DFT results

Calculations on fcc aluminum (110) (8.5 Å film) with GGA-PBEsol yield an E_surf of 1.22 J/m2. Measurements on Al (Fm-3m) find a mean surface energy of 0.98 J/m² (solid-vapor surface).
Calculations on the (010) surface of PtPdSi2 [Pmc21] (6.0 Å film) with GGA-PBE (remark: doubtful: it includes the strain energy of another functional's geometry) yield an E_surf of 1.95 J/m2.
Calculations on LiInO (110) [P4/mmm, #123] (10.4 Å film) with DFT-LDA yield an E_surf of 0.62 J/m2.
With GGA-PBEsol, we obtain for Co2WVSi2 (010) [Pmc2_1, #26] (20.4 Å film) an E_surf of 3.23 J/m2.
Calculations on VTi2C2N (110) [I4mm, #107] (4.2 Å film) with GGA-PBEsol yield an E_surf of 1.77 J/m2.
With r²SCAN, we obtain for a (110) slab of NbFeSb (niobium iron antimonide) [F-43m, #216] (10.4 Å film) an E_surf of 2.12 J/m2.
With GGA-PBEsol, we obtain for AuPt (110) [P4/mmm, #123] (10.1 Å film) (remark: doubtful: it includes the strain energy of another functional's geometry) an E_surf of 1.75 J/m2.
With DFT-LDA, we obtain for AlSc2N3 (001) [Immm, #71] (9.2 Å film) (remark: doubtful: it includes the strain energy of another functional's geometry) an E_surf of 2.94 J/m2.
With PBE+U, we obtain for chalcopyrite copper gallium diselenide (110) [I-42d, #122] (10.0 Å film) an E_surf of 0.34 J/m2.
Calculations on L12 AlZr3 (111) (7.6 Å film) with GGA-PBEsol (remark: doubtful: it includes the strain energy of another functional's geometry) yield an E_surf of 1.89 J/m2.
With DFT-LDA, we obtain for γ-nickel (111) (4.0 Å film) an E_surf of 2.51 J/m2. Experimentally, Ni (Fm-3m) has a mean surface energy of 2.385 J/m² (high temperature, printed temperature unit doubtful).
With PET-OMat-S (machine-learned potential), we obtain for NbTiSi2 (100) [Immm, #71] (3.6 Å film) an E_surf of 1.85 J/m2.
With GGA-PBE, we obtain for cubic palladium diselenide (100) (12.4 Å film) an E_surf of 0.21 J/m2.
With r²SCAN, we obtain for a (001) slab of Na4SnS4 (sodium tetrathiostannate) [P-42_1c, #114] (6.9 Å film) (remark: doubtful: it includes the strain energy of another functional's geometry) an E_surf of 0.43 J/m2.
With GGA-PBEsol, we obtain for Cr2WSi6 (001) [C222, #21] (19.2 Å film) (remark: doubtful) an E_surf of 2.10 J/m2.
Calculations on the (001) surface of C54 TiSi2 [Fddd] (6.4 Å film) with DFT-LDA (remark: doubtful: it includes the strain energy of another functional's geometry) yield an E_surf of 2.28 J/m2.
Calculations on NaCl-type lithium hydride (110) (4.2 Å film) with PBE+D4 yield an E_surf of 0.96 J/m2.
With DFT-LDA, we obtain for rock-salt rubidium chloride (001) (19.6 Å film) (remark: doubtful: it includes the strain energy of another functional's geometry) an E_surf of 0.18 J/m2.
With GGA-PBE, we obtain for the (10-10) surface of TiCrC2 [R-3m] (5.1 Å film) (remark: doubtful) an E_surf of 2.98 J/m2.
With PBEsol+D3(BJ), we obtain for zinc-blende aluminum phosphide (110) [F-43m, #216] (9.7 Å film) (remark: doubtful: it includes the strain energy of another functional's geometry) an E_surf of 1.29 J/m2.
With GGA-PBE, we obtain for the (010) surface of TiNbSi4 [Amm2] (7.0 Å film) (remark: doubtful: it includes the strain energy of another functional's geometry) an E_surf of 1.82 J/m2.
With GGA-PBEsol, we obtain for Ti2GeSi3 (100) [C2, #5] (8.5 Å film) (remark: doubtful: it includes the strain energy of another functional's geometry) an E_surf of 1.91 J/m2.
With GGA-PBEsol, we obtain for a (10-10) slab of SiC (silicon carbide) [P6_3/mmc, #194] (9.9 Å film) an E_surf of 3.31 J/m2. Measurements on SiC (hexagonal, P63mc) find a mean surface energy of 3 J/m².
Calculations on the (100) surface of HfO2 [P42/nmc] (5.3 Å film) with CHGNet 0.3.0 (machine-learned potential) yield an E_surf of 1.41 J/m2.
With PET-OMat-S (machine-learned potential), we obtain for NiPt2Co (110) [Pmmm, #47] (8.7 Å film) an E_surf of 1.70 J/m2.
Calculations on PdFeSi4 (11-20) [R-3m, #166] (5.6 Å film) with DFT-LDA (remark: doubtful: it includes the strain energy of another functional's geometry) yield an E_surf of 1.67 J/m2.
Calculations on the (100) surface of AgInSe2 [P4/nmm] (5.9 Å film) with GGA-PBEsol yield an E_surf of 0.56 J/m2.
With r2SCAN+rVV10, we obtain for MgSr2B2O6 (100) [C2/m, #12] (12.0 Å film) (remark: doubtful: it includes the strain energy of another functional's geometry) an E_surf of 1.23 J/m2.
With r²SCAN, we obtain for CuBaSbF (100) [P4/nmm, #129] (9.0 Å film) (remark: doubtful: it includes the strain energy of another functional's geometry) an E_surf of 0.58 J/m2.
With PET-OMat-S (machine-learned potential), we obtain for PtCo5 (001) [P2/m, #10] (18.4 Å film) an E_surf of 2.27 J/m2.
With rigid-ion Morse (force field), we obtain for ZnMgO2 (11-20) [P3m1, #156] (4.9 Å film) an E_surf of 1.27 J/m2.
Calculations on a (110) slab of NiSi2 (nickel disilicide) [Fm-3m, #225] (11.4 Å film) with GGA-PBE (remark: doubtful: it includes the strain energy of another functional's geometry) yield an E_surf of 1.02 J/m2.